Formula  System  Theory  Remark  Result
bare Co(0001) surface  reaction [C4H9O3P]H* + MoO2Cl2 → [C4H9O3P]MoOCl2(OH)* at a full inhibitor layer of butylphosphonic acid (bound by BuPO3H2 → PC4H10O3* + ½ H2; 5.4 per nm²), less one molecule per cell,, supercell area 1.47 nm², p_gas = 10 Pa  transition-state theory on optB88-vdW//r2SCAN+rVV10  not checked against measurements; from a constrained structure, not a true saddle; the top may be a constrained point on the way into the layer; with estimated vibrations  kB T² d ln k/dT for the reaction from the adsorbed state at 400 °C 0.90 eV; log10[k(400 °C)/s⁻¹] for the adsorbed precursor state reacting 5.5; common logarithm of the rate coefficient for the reverse process (per second) at 400 °C 4.3; log10(r_fwd / s⁻¹) per site at 400 °C, reverse reaction neglected -1.1
amorphous Al2O3 with 7.2 OH per nm²  trimethylindium adsorbed on a full inhibitor layer of aniline (bound by aniline + OH* → C6H6N* + H2O; 4.5 per nm²), less one molecule per cell,, 1.11 nm² cell, gas at 10 Pa  transition-state theory on rev-vdW-DF2//r2SCAN+rVV10  not checked against measurements; one patch of a glass that a learned potential made; the slab has a lower form; with estimated vibrations  common logarithm of the fraction of sites occupied by the intact molecule at equilibrium at 250 °C, disregarding reactions -7.3
CpCo(CO)2-exposed amorphous SiO2 (4.1 OH·nm⁻²) carrying O-Co(CO)2* from reaction with O-H*, with CpH released  reaction Co(CO)2* + H2 → CoH(CO)2* + H* (with that H on an atom that held the fragment), lateral cell area: 1.45 nm²  r2SCAN+rVV10  one patch of a glass that a learned potential made; other bonds change too; the precursor's own reaction is doubtful; the slab has a lower form  H–O separation at the saddle point for the bond that forms 1.47 Å; Co–H separation at the saddle point for the bond that forms 1.63 Å; H-H distance at the transition state, for a bond that the reaction breaks 0.90 Å; TS imaginary frequency (lower bound) 732 cm^-1
bare Cu(111) surface  reaction [C2H4S2]H* + Ru(EtCp)2 → [C2H4S2]Ru(EtCp)* + EtCpH (Ru(EtCp)2 = bis(ethylcyclopentadienyl)ruthenium) at a full inhibitor layer of 1,2-ethanedithiol (bound by ethanedithiol → C2H5S2* + ½ H2; 6.1 per nm²), lateral cell area: 1.48 nm²  r2SCAN+rVV10  -  QTAIM charge of the reacting S atom at the transition state -0.26 e; QTAIM charge of the reacting H atom at the transition state 0.17 e; QTAIM charge of the reacting Ru atom at the transition state 0.66 e; QTAIM charge of the reacting C atom at the transition state -0.13 e
bare cubic-phase TaN(100) with a distortion  inhibitor layer of trimethoxy(propyl)silane (bound by Si(nPr)(OMe)3 → SiC6H15O3* + ½ H2), lateral cell area: 1.54 nm²  RPBE//r2SCAN+rVV10  r2SCAN+rVV10 missed its lab check on layers' densities and losses; its electronic state is in doubt  mean reaction energy of the molecules added between 0 and 0.6 per nm² 0.22 eV
bare Ru(0001) surface  reaction CCTBA → Co2(CO)5(C6H10)* + CO* (CCTBA = dicobalt hexacarbonyl tert-butylacetylene) at a full inhibitor layer of butanethiol (bound by BuSH → C4H9S* + ½ H2; 5.7 per nm²), supercell area 1.57 nm², p_gas = 10 Pa  transition-state theory on r2SCAN+rVV10  not checked against measurements; a surface atom is drawn up, over an unknown barrier; from a constrained structure, not a true saddle; the inhibitors move aside, over an unknown barrier; with estimated vibrations  kB T² d ln k/dT for the reaction from the adsorbed state at 250 °C 5.34 eV; log10(A / s⁻¹) for the reaction from the adsorbed state at 250 °C 9.5; log10[k(250 °C)/s⁻¹] for the adsorbed precursor state reacting -42.0; log10 of the reaction probability at 250 °C -55.6
H-terminated Si0.5Ge0.5(100)-(2×1) (one H per dimer atom)  reaction Ge-H* + SiH3Cl → Ge-Cl* + SiH4, lateral cell area: 1.22 nm²  optB88-vdW//r2SCAN+rVV10  r2SCAN+rVV10 missed its lab check on barriers; one random arrangement of the alloy  activation barrier from the adsorbed state 1.40 eV; transition-state energy relative to the separated reactants 1.05 eV
native oxide of Co metal (wurtzite CoO(0001) model, 5.7 bridging OH groups per nm²)  reaction O-H* + Ru(tmm)(CO)3 → O-Ru(CO)3(tmm·H)* (Ru(tmm)(CO)3 = tricarbonyl(trimethylenemethane)ruthenium) at a full inhibitor layer of butylphosphonic acid (bound by BuPO3H2 → PC4H10O3* + H*; 2.8 per nm²), less one molecule per cell,, lateral cell area: 1.40 nm²  r2SCAN+rVV10  the reference layer relaxed to a lower form  QTAIM charge of the reacting O atom at the transition state -1.22 e; QTAIM charge of the reacting H atom at the transition state 0.25 e; QTAIM charge of the reacting Ru atom at the transition state 0.96 e; QTAIM charge of the reacting C atom at the transition state -0.18 e
disordered RuO2/Ru(0001) with 3.8 OH nm⁻², a stand-in for ruthenium's native oxide  H2O adsorbed on a full inhibitor layer of acetic acid (bound by AcOH + OH* → C2H3O2* + H2O; 3.8 per nm²), lateral cell area: 1.57 nm²  optB88-vdW//r2SCAN+rVV10  r2SCAN+rVV10 missed its lab check on layers' densities and losses; its electronic state is in doubt; one patch of a glass that a learned potential made  E_ads of the molecule (negative = bound) -1.16 eV
hydroxylated monoclinic ZrO2(-111), with 4.5 bridging OH per nm², carrying the product of Ru(chd)(CO)3 → Ru(chd)(CO)2* + CO  reaction Ru(chd)(CO)2* + H2 → Ru(chd)(CO)2(H2) (which leaves the surface), supercell area 1.33 nm², p_gas = 10 Pa  transition-state theory on r2SCAN+rVV10  not checked against measurements  log10 of the net rate per site in s⁻¹ at 150 °C, for this reaction in the absence of competing ones -4.3; log10 of the net rate per site in s⁻¹ at 250 °C, for this reaction in the absence of competing ones -2.7; log10 of the net rate per site in s⁻¹ at 350 °C, for this reaction in the absence of competing ones -1.6; log10 of the net rate per site in s⁻¹ at 450 °C, for this reaction in the absence of competing ones -0.7
clean TiN (100) facet  TiBr4 adsorbed on a full inhibitor layer of butanethiol (bound by BuSH → C4H9S* + ½ H2; 5.6 per nm²), less one molecule per cell,, supercell area 1.78 nm², p_gas = 10 Pa  transition-state theory on optB88-vdW//r2SCAN+rVV10  not checked against measurements; the reference layer relaxed to a lower form; with estimated vibrations  common logarithm of the fraction of sites occupied by the intact molecule at equilibrium at 400 °C, disregarding reactions -9.2
clean NiAl (110) facet  reaction Hf(NMe2)4 → Hf(NMe2)3* + NMe2* (Hf(NMe2)4 = tetrakis(dimethylamido)hafnium) at a full inhibitor layer of butanethiol (bound by BuSH → C4H9S* + ½ H2; 6.5 per nm²), lateral cell area: 0.92 nm²  r2SCAN+rVV10  not checked against measurements; a surface atom is drawn up, over an unknown barrier; an inhibitor lifts off the surface, over an unknown barrier; an unconfirmed saddle; crowded by its periodic images; includes a rearrangement of the surface  activation barrier from the adsorbed state 2.31 eV
amorphous HfO2 surface bearing 6.7 OH groups per nm²  reaction Hf(NMe2)4 → HfC8H24N4(H)* (in which the surface's O-H bond parts, with what it took from the surface in brackets; Hf(NMe2)4 = tetrakis(dimethylamido)hafnium) at a full inhibitor layer of HCOOH (bound by HCOOH + OH* → CHO2* + H2O; 6.7 per nm²), less one molecule per cell,, lateral cell area: 1.19 nm²  r2SCAN+rVV10  an unconfirmed saddle; one patch of a glass that a learned potential made  QTAIM charge of the reacting O atom at the transition state -1.30 e; QTAIM charge of the reacting H atom at the transition state 0.59 e; QTAIM charge of the reacting N atom at the transition state -1.25 e
bare C54-TiSi2(001) slab  reaction Mo(PhEt)2 → C16H19Mo* + H* (by C-H scission; Mo(PhEt)2 = bis(ethylbenzene)molybdenum), supercell area 1.57 nm², p_gas = 10 Pa  transition-state theory on optB88-vdW//r2SCAN+rVV10  r2SCAN+rVV10 missed its lab check on sticking probabilities; a higher saddle may lie on the way; a structure isn't fully relaxed; assumes that the H is carried off; crowded by its periodic images; the adsorbed molecule has a nearly broken bond; the slab has a lower form  log10 of the net rate per site in s⁻¹ at 150 °C, for this reaction in the absence of competing ones 4.2; log10 of the net rate per site in s⁻¹ at 250 °C, for this reaction in the absence of competing ones 4.1; log10 of the net rate per site in s⁻¹ at 350 °C, for this reaction in the absence of competing ones 4.1; log10 of the net rate per site in s⁻¹ at 450 °C, for this reaction in the absence of competing ones 4.0
amorphous Si2N2O with surface coverages of 1.7 nm⁻² for NH2, 3.4 nm⁻² for OH and 3.4 nm⁻² for NH  reaction O-H* + Ru(EtCp)2 → O-Ru(EtCp)* + EtCpH (Ru(EtCp)2 = bis(ethylcyclopentadienyl)ruthenium) at a full inhibitor layer of (dimethylamino)trimethylsilane (bound by SiMe3(NMe2) + H* → SiC3H9* + C2H7N; 2.5 per nm²), less one molecule per cell,, lateral cell area: 1.18 nm²  r2SCAN+rVV10  not checked against measurements; its edge-sharing tetrahedra may be unusually reactive; one patch of a glass that a learned potential made; the slab has a lower form  transition-state energy relative to the separated reactants 1.95 eV; activation barrier from the adsorbed state 2.73 eV; shift of the transition-state energy by the inhibitor, inhibited less uninhibited surface, each at its best site 0.78 eV; energy change of reaction from isolated reactants to adsorbed products 1.41 eV; reaction energy to the fully separated products, referenced to the separated reactants 2.05 eV
bare W(110) surface  reaction [C4H9S]* + Hf(OtBu)4 → OtBu* + [C4H9S]Hf(OtBu)3 (Hf(OtBu)4 = tetrakis(tert-butoxo)hafnium) at a full inhibitor layer of butanethiol (bound by BuSH → C4H9S* + ½ H2; 6.1 per nm²), less one molecule per cell,, supercell area 1.48 nm², p_gas = 10 Pa  transition-state theory on rev-vdW-DF2//r2SCAN+rVV10  not checked against measurements; from a constrained structure, not a true saddle; the final products' energy is unknown; the reference layer relaxed to a lower form; with estimated vibrations  log10 of the net rate per site in s⁻¹ at 150 °C, for this reaction in the absence of competing ones -103.7; log10 of the net rate per site in s⁻¹ at 250 °C, for this reaction in the absence of competing ones -85.3; log10 of the net rate per site in s⁻¹ at 350 °C, for this reaction in the absence of competing ones -72.7
product state of O-H* + Mo(cht)(CO)3 → O-Mo(CO)3(cht·H)* on amorphous TiO2 with 4.1 OH per nm²  H2 adsorbed, lateral cell area: 1.46 nm²  optB88-vdW//r2SCAN+rVV10  not checked against measurements; one patch of a glass that a learned potential made  E_ads of the molecule (negative = bound) -0.12 eV
bare NiSi(010), in the setting Pnma, whose b is the shortest axis  reaction Ru(EtCp)2 → Ru(EtCp)* + EtCp* (Ru(EtCp)2 = bis(ethylcyclopentadienyl)ruthenium), 1.13 nm² cell  rev-vdW-DF2//r2SCAN+rVV10  r2SCAN+rVV10 missed its lab check on barriers; a higher saddle may lie on the way; crowded by its periodic images; the adsorbed molecule has a nearly broken bond; the slab has a lower form  activation barrier from the adsorbed state 0.45 eV
amorphous Si3N4 with 4.3 NH2 and 4.3 NH per nm²  reaction [C9H21NO3Si]H* + Hf(NMe2)4 → [C9H21NO3Si]Hf(NMe2)3* + HNMe2 (Hf(NMe2)4 = tetrakis(dimethylamido)hafnium) at a full inhibitor layer of (3-aminopropyl)triethoxysilane (bound by APTES → SiC9H22NO3* + H*; 1.7 per nm²), 1.16 nm² cell, gas at 10 Pa  transition-state theory on ωB97M-V//r2SCAN+rVV10  not checked against measurements; an unconfirmed saddle; its edge-sharing tetrahedra may be unusually reactive; one patch of a glass that a learned potential made; the reference layer relaxed to a lower form; the separated products may be too high; the slab has a lower form; with estimated vibrations  log10 of the net rate per site in s⁻¹ at 150 °C, for this reaction in the absence of competing ones -3.5; log10 of the net rate per site in s⁻¹ at 250 °C, for this reaction in the absence of competing ones -4.3; log10 of the net rate per site in s⁻¹ at 350 °C, for this reaction in the absence of competing ones -4.9
bare Pt(111) surface  reaction C4H9S* → C4H9* + S* at a full inhibitor layer of butanethiol (bound by BuSH → C4H9S* + ½ H2; 5.4 per nm²), lateral cell area: 1.67 nm²  transition-state theory on optB88-vdW//r2SCAN+rVV10  r2SCAN+rVV10 missed its lab check on layers' densities and losses; the loss may only thin the layer; the product can fall back, so it assumes a further step that takes 1 s; the products may lie far above their lowest places; the reference surface relaxed to a lower form; with estimated vibrations  log10 of the net rate per site in s⁻¹ at 150 °C, for this reaction in the absence of competing ones -0.8; log10 of the net rate per site in s⁻¹ at 250 °C, for this reaction in the absence of competing ones -0.7; log10 of the net rate per site in s⁻¹ at 350 °C, for this reaction in the absence of competing ones -0.7; log10 of the net rate per site in s⁻¹ at 450 °C, for this reaction in the absence of competing ones -0.7
amorphous Ta2O5 surface bearing 4.7 OH groups per nm²  bis(cyclopentadienyl)dihydridomolybdenum adsorbed, lateral cell area: 1.27 nm²  transition-state theory on rev-vdW-DF2//r2SCAN+rVV10  not checked against measurements; one patch of a glass that a learned potential made; the slab has a lower form  Arrhenius activation energy for molecular desorption (250 °C) 1.00 eV; decadic logarithm of the molecular desorption rate constant in s⁻¹ at 150 °C 5.8; decadic logarithm of the molecular desorption rate constant in s⁻¹ at 250 °C 8.1; decadic logarithm of the molecular desorption rate constant in s⁻¹ at 350 °C 9.6; decadic logarithm of the molecular desorption rate constant in s⁻¹ at 450 °C 10.7
hydroxylated hexagonal La2O3(0001), with 10.0 OH per nm²  reaction O-H* + HfCl4 → O-HfCl3* + HCl at a full inhibitor layer of aniline (bound by aniline + OH* → C6H6N* + H2O; 3.3 per nm²), 1.20 nm² cell, gas at 10 Pa  transition-state theory on HSE06-D3(BJ)//r2SCAN+rVV10  not checked against measurements; from a constrained structure, not a true saddle; the slab has a lower form; the surface has many forms, and lower ones may exist; with estimated vibrations  log10[k(250 °C)/s⁻¹] for the adsorbed precursor state reacting 2.4